At the RPBE on rescaled r2SCAN geometries level, interstitial Cl in Cu (Fm-3m) (under 1 bar each of HCl and H2, if no compound forms) (remark: not checked against measurements; the small cell strains the interstitial, raising its energy) shows a log₁₀ solubility of Cl (Cl/host atomic ratio) at 100 °C of -70.8, a log₁₀ solubility of Cl (Cl/host atomic ratio) at 400 °C of -41.5 and a log₁₀ solubility of Cl (Cl/host atomic ratio) at 800 °C of -27.8.

At the PBEsol on rescaled r2SCAN geometries level, interstitial Cl in PtAl2 (Fm-3m) (under 1 bar of Cl2, if no compound forms) (remark: not checked against measurements; a lower, broken-up form of the interstitial isn't counted) shows a log₁₀ solubility of Cl (Cl/host atomic ratio) at 100 °C of -31.1, a log₁₀ solubility of Cl (Cl/host atomic ratio) at 400 °C of -18.4 and a log₁₀ solubility of Cl (Cl/host atomic ratio) at 800 °C of -12.4.

At the PBEsol on rescaled r2SCAN geometries level, chlorine at an interstitial site (Cl_{i}) in cubic ZrN (Fm-3m) (Cl takes a site of N and pushes that atom out, under 1 bar each of HCl and H2, if no compound forms) (remark: not checked against measurements; the small cell strains the interstitial, raising its energy) shows a log₁₀ solubility of Cl (Cl/host atomic ratio) at 100 °C of -106.2, a log₁₀ solubility of Cl (Cl/host atomic ratio) at 400 °C of -61.0 and a log₁₀ solubility of Cl (Cl/host atomic ratio) at 800 °C of -40.0.

At the RPBE on rescaled r2SCAN geometries level, interstitial Cl in Ir (Fm-3m) (under 1 bar of Cl2, if no compound forms) (remark: not checked against measurements; the small cell strains the interstitial, raising its energy) shows a log₁₀ solubility of Cl (Cl/host atomic ratio) at 100 °C of -117.1, a log₁₀ solubility of Cl (Cl/host atomic ratio) at 400 °C of -67.2 and a log₁₀ solubility of Cl (Cl/host atomic ratio) at 800 °C of -44.0.

At the r2SCAN+rVV10 on rescaled r2SCAN geometries level, chlorine at an interstitial site (Cl_{i}) in hexagonal TaN (P-62m) (Cl takes a site of N and pushes that atom out, under 1 bar of Cl2, if no compound forms) (remark: not checked against measurements; the small cell strains the interstitial, raising its energy) shows a log₁₀ solubility of Cl (Cl/host atomic ratio) at 100 °C of -93.1, a log₁₀ solubility of Cl (Cl/host atomic ratio) at 400 °C of -53.8 and a log₁₀ solubility of Cl (Cl/host atomic ratio) at 800 °C of -35.5.

At the r2SCAN+rVV10 on rescaled r2SCAN geometries level, Cl bound to a monovacancy in hexagonal Ru (P6_3/mmc) (vacancies in equilibrium, under 1 bar of Cl2, if no compound forms) (remark: not checked against measurements) shows a log₁₀ solubility of Cl (Cl/host atomic ratio) at 100 °C of -52.1, a log₁₀ solubility of Cl (Cl/host atomic ratio) at 400 °C of -30.7 and a log₁₀ solubility of Cl (Cl/host atomic ratio) at 800 °C of -20.7.

According to RPBE on rescaled r2SCAN geometries, chlorine at an interstitial site (Cl_{i}) in cubic RuAl (Pm-3m) (under 1 bar of Cl2, if no compound forms) (remark: not checked against measurements) has a log₁₀ solubility of Cl (Cl/host atomic ratio) at 100 °C of -72.2, a log₁₀ solubility of Cl (Cl/host atomic ratio) at 400 °C of -42.2 and a log₁₀ solubility of Cl (Cl/host atomic ratio) at 800 °C of -28.2.